Simulation summary

| Crystal | Symmetry | Theory | Electron band mass [m_0] |
|---|---|---|---|
| InAlS3 | P63/mmc | GGA-PBEsol | 0.15 |